Computed values

formula; system; functional; remark; result
Ge(110) with a monolayer of H (one on each outermost Ge atom); etch step (*Ge)(*GeH)2GeH + NH3(g) → (*GeH)2GeH(NH2) + *GeH (NH3 breaking the Ge-Ge back bond), 1.36 nm² cell; transition-state theory on HSE06-D3(BJ)//r2SCAN+rVV10 with a ωB97M-V cluster correction; r2SCAN+rVV10 missed its lab check on barriers; "base-10 logarithm of the reaction rate in s⁻¹ per unoccupied site, starting from the gaseous reactant at 1 Torr and 25 °C -20.0; base-10 logarithm of the reaction rate in s⁻¹ per unoccupied site, starting from the gaseous reactant at 1 Torr and 250 °C -10.4; base-10 logarithm of the reaction rate in s⁻¹ per unoccupied site, starting from the gaseous reactant at 1 Torr and 600 °C -5.1; common logarithm of the rate coefficient in s⁻¹ for crossing the barrier from the adsorbed state at 25 °C -13.5"
silanol-terminated SiO2(101) in the α-cristobalite structure, αOH = 4.9 OH/nm² (single silanols only); reaction O-H* + SbBr3 → O-SbBr2* + HBr (first ligand exchange), 1.63 nm² cell; transition-state theory on rev-vdW-DF2//r2SCAN+rVV10; "r2SCAN+rVV10 missed its lab check on barriers; a higher saddle may lie on the way; the products lie above the transition state"; "log₁₀ of the rate of crossing the barrier from the gas, per free site, in s⁻¹, at p = 1 Torr and T = 100 °C -1.3; log₁₀ of the rate of crossing the barrier from the gas, per free site, in s⁻¹, at p = 1 Torr and T = 200 °C -1.0; log₁₀ of the rate of crossing the barrier from the gas, per free site, in s⁻¹, at p = 1 Torr and T = 300 °C -0.8; log₁₀ of the rate of crossing the barrier from the gas, per free site, in s⁻¹, at p = 1 Torr and T = 400 °C -0.6; log10 of the rate coefficient in s⁻¹ for crossing the barrier out of the adsorbed state at 100 °C 3.5; log10 of the rate coefficient in s⁻¹ for crossing the barrier out of the adsorbed state at 200 °C 5.4"
clean GaAs(110) under −1.5% biaxial strain; "reaction AsH3(g) → AsH2* + H* (dissociative adsorption; AsH2 goes to the Ga atom and H to the As atom) at two bonded surface atoms (bare Ga and bare As), 1.31 nm² cell"; transition-state theory on ωB97M-V//r2SCAN+rVV10; r2SCAN+rVV10 missed its lab check on barriers; "log₁₀ of the rate of crossing the barrier from the gas, per free site, in s⁻¹, at p = 1 Torr and T = 400 °C -3.7; log₁₀ of the rate of crossing the barrier from the gas, per free site, in s⁻¹, at p = 1 Torr and T = 550 °C -2.4; log₁₀ of the rate of crossing the barrier from the gas, per free site, in s⁻¹, at p = 1 Torr and T = 700 °C -1.6; log10 of the rate coefficient in s⁻¹ for crossing the barrier out of the adsorbed state at 400 °C 2.1; log10 of the rate coefficient in s⁻¹ for crossing the barrier out of the adsorbed state at 550 °C 4.1; log10 of the rate coefficient in s⁻¹ for crossing the barrier out of the adsorbed state at 700 °C 5.4"
Si(110) with a monolayer of H (one on each outermost Si atom); etch step (*Si)(*SiH)2Si(CH3) + H2O(g) → (*Si)(*SiH)Si(CH3)(OH) + *SiH2 (H2O breaking the Si-Si chain bond), 1.25 nm² cell; transition-state theory on HSE06-D3(BJ)//r2SCAN+rVV10; r2SCAN+rVV10 missed its lab check on barriers; "base-10 logarithm of the reaction rate in s⁻¹ per unoccupied site, starting from the gaseous reactant at 1 Torr and 25 °C -39.4; base-10 logarithm of the reaction rate in s⁻¹ per unoccupied site, starting from the gaseous reactant at 1 Torr and 250 °C -21.7; base-10 logarithm of the reaction rate in s⁻¹ per unoccupied site, starting from the gaseous reactant at 1 Torr and 600 °C -12.1; common logarithm of the rate coefficient in s⁻¹ for crossing the barrier from the adsorbed state at 25 °C -33.5; common logarithm of the rate coefficient in s⁻¹ for crossing the barrier from the adsorbed state at 250 °C -15.0"